Crystal, Symmetry, Case, Method, Remark, Result
bare W(110) surface, -, "Cl atom (in BCl2; bonded to B, and to W of the surface) of the adsorbed product of the step BCl3 → BCl2* + Cl*, coverage 0.88 per nm²", PBEsol ΔSCF on r2SCAN+rVV10 geometries, not checked against measurements; the product may have lower forms, Cl 2p3/2 binding energy shift relative to Cl bonded to B in gas-phase BCl3 (work function of the adsorbate-free surface added) -2.69 eV
substitutional In on an Hf site near the amorphous HfO2/amorphous InGa3Zn2O8 interface, -, "1.4 Å into the amorphous HfO2 from interface 2, at a site bonded to 6 O", HSE06, one site in one model, "net spin polarization N↑ − N↓ in charge state -1 0.00 Bohr magnetons; nearest-neighbor distance of the In atom, to O, charge state -1 2.108 angstrom; intrinsic atomic orbital (IAO) partial charge of In in charge state -1 1.17 e"
IrSi, Pnma, "Pd migration by the interstitial mechanism, axes b < a < c", RPBE on r2SCAN geometries, not checked against measurements, "energy barrier for migration parallel to [010] 1.51 eV; migration barrier in all three dimensions 2.14 eV; solution energy at the highest saddle point, relative to bulk Pd 3.11 eV; true interstitial energy above the ground-state configuration on a host lattice site 0.61 eV; activation energy for migration as a true interstitial, with no stop on a host atom's site 1.22 eV"
reaction Ru(EtCp)(dmpd)* → Ru(cyclo[C(CHCH3)CHCHCHCH])(dmpd)* + H* on Ru(0001) precovered with 7.5 CO per nm², -, "1.59 nm² cell, dmpd: 2,4-dimethylpentadienyl", rev-vdW-DF2, this method missed its lab check on clean surfaces' barriers, "activation energy from the adsorbed reactant 0.31 eV; ΔΔE_TS (covered − clean, each vs. gas phase) -0.38 eV"
2H-aluminum nitride, -, "Al-site Ta, charge -1, spin 3/2, about Cs symmetry, nucleus: Al with 4 N at 1.85 to 1.92 Å, 2.93 Å from the atom with the most spin, mean of 2 alike", HSE06, "sensitive to the k-mesh; the sign means little, as η is near 1", ²⁷Al quadrupolar coupling constant 2.04 MHz; asymmetry of the EFG tensor 1
rutile (titania), -, "complex formed by Ti-site Al and a H interstitial defect, charge 0, C1 symmetry", r²SCAN, the perfect host has unstable modes in r2SCAN, d(H–O) at the defect 0.976 angstrom; d(H···O) from the defect H to the closest acceptor it faces 2.141 angstrom; mean Al–O distance (defect Al to 6 O neighbours) 1.920 angstrom; net μ_spin 0 Bohr magnetons
"HfO2:Al (Pca2₁, 12.5% cation-site substitution, 3.12% of O sites vacant for charge balance)", -, "clamped to the polar phase's (001) plane at -2% biaxial strain, in its own lowest orientation, one quasi-random Hf28Al4O62 cell", PBEsol, not checked against measurements, smallest of the three pseudocubic lattice parameters 4.877 angstrom; median of the three pseudocubic lattice parameters 5.139 angstrom; length of the longest pseudocubic cell edge 5.275 angstrom
gaseous YI3, -, name: yttrium triiodide, binary-encounter-Bethe (BEB) theory on G0W0 levels//ωB97X-D3(BJ), not checked against measurements, "k_ion (Maxwellian electrons, kBT = 2 eV) 1.2e-15 m³/s; k_ion (Maxwellian electrons, kBT = 3 eV) 8.7e-15 m³/s; k_ion (Maxwellian electrons, kBT = 5 eV) 4.8e-14 m³/s; k_ion (Maxwellian electrons, kBT = 10 eV) 2e-13 m³/s"
monoclinic hafnia, -, "complex formed by Hf-site W and a Hf monovacancy, net spin 0 μB at charge 0 and 1 μB at charge -1", r²SCAN, one charge is never the lowest (negative U); one vibration describes it poorly; from an extrapolated curve; such values missed their lab check, "SHR in charge state 0, from the geometry of charge state -1 44"
"Ge(100)-(2×1), with one H on each dimer atom", -, "Mo atom (in Cl2MoO2; bonded to 2 O and 2 Cl, and to Ge of the surface) of reacted MoO2Cl2 (inserted into a surface Ge-Ge bond), coverage 0.78 per nm²", r2SCAN on r2SCAN+rVV10 geometries, "other products may be lower; less sure, as electrons probably drifted into a level that the hole pulls down", "Q_Bader of Mo (final state, incl. core-hole charge) 1.76 e; increase in the adsorbate's Bader electron population with the core hole (an overestimate of the charge transfer) 0.79"
"second intermediate in the aqueous cleavage of the Si-Ge bond of Si(OH)-Ge at a corner of a ten-atom cage cut from silicon and capped with H, as on a (111) face, with Si elsewhere (a cluster model of SiGe) by HF2⁻", -, "3 further explicit waters, etchant at 1 mol/L, associative path; at this point: with the bond broken and a new group on the center", B3LYP-D4/C-PCM, -, Si–Ge distance to the leaving group 3.245 angstrom; Si–F distance to the incoming group 1.677 angstrom; angle between the newly bound group and the leaving group at the reaction center 172 deg
aqueous cleavage of the Si-O bond of Si(OH)2-O in the ring Si(OH)2O(SiH2O) (a cluster model of strained SiO2) by two HF, -, "3 further explicit waters, etchant at 1 mol/L, its parts already together, associative path", ωB97M-V/C-PCM//B3LYP-D4, this method missed its lab check, Gibbs energy of activation at 25 °C taken as the largest increase from the reactants or any preceding minimum 41.1 kJ mol⁻¹; decadic logarithm of the Eyring–Polanyi rate per bond in s⁻¹ at 25 °C with the pre-formed etchant complex at 1 mol dm⁻³ 5.6
ordered AlSb0.125As0.875, "F-43m, cubic", "Al-site Pd, an ordered alloy, on the 16e site with 3 As + 1 Sb neighbours at a mean 2.49 Å", r2SCAN with HSE06 band edges, -, maximum stable charge state 1 e
amorphous In-Ga-O with In:Ga = 1:2, -, "H atom (of a hydroxyl; nearest O at 0.986 and 1.70 Å; its O has Ga at 1.90 Å (which has 4 O), Ga at 2.15 Å (6 O), In at 2.59 Å (5 O)) at interstitial H (charge +1; as a hydroxyl; nearest metals Ga at 2.3 Å, Ga at 2.7 Å, In at 2.7 Å, Ga at 2.8 Å and Ga at 2.9 Å)", LAK on r2SCAN geometries, "such values missed their lab check, which had only other elements; a learned potential made the glass; includes a lasting rearrangement of the glass", NQCC C_Q for ²H 0.225 MHz; asymmetry ηQ of the quadrupole coupling tensor 0.10
HCOOH* dissociation into HCO* and OH* on Ir(111) with 3.9 preadsorbed CO per nm², -, 1.03 nm² cell, rev-vdW-DF2, this method missed its lab check on clean surfaces' barriers; any barrier to entering the layer is left out, ETS − E(gas-phase reactant) -0.20 eV
"rearranged form of fluorinated α-Al2O3(1-102), with terminal F and bridging F, after adsorbing 3.3 HF per nm²", -, "removal of one surface atom as H2O(g), 1.22 nm² cell", rev-vdW-DF2//r2SCAN+rVV10, "not checked against measurements; a rebuilt layer, which a real surface needn't reach; an upper bound", "removal energy of the most easily removed site found, with surface species providing any ligands 2.67 eV"